Simulation summary

Lu2Sn2O7 (lutetium stannate) (space group Fd-3m, No. 227) by r²SCAN => elastic constant (C11) 354 GPa, elastic constant (C12) 112 GPa, elastic constant (C44) 95.4 GPa
Ti3TaAl2N2 (space group P3m1) by r²SCAN => elastic constant (C11) 340 GPa, elastic constant (C12) 106 GPa, elastic constant (C13) 103 GPa, elastic constant (C33) 333 GPa, elastic constant (C44) 143 GPa, elastic constant (C14) -5.5 GPa